{"compound": "GeSi7C8", "space_group": "Pm", "method": "DFT (r2SCAN)", "hole mass (harmonic mean over directions) [m_e]": 0.674}
{"compound": "Sn4TiS10", "space_group": "P-3m1", "method": "PBE+D3(BJ)", "remark": "doubtful", "mean electron effective mass [electron masses]": 0.99}
{"compound": "Heusler Co2FeGe", "space_group": "Fm-3m", "method": "revPBE", "volume [Å³ per atom]": 12.0}
{"compound": "In2GaAlS6", "space_group": "R3", "method": "DFT (PBE)", "remark": "doubtful: it includes the strain energy of another functional's geometry", "formation energy [eV per atom]": -0.61}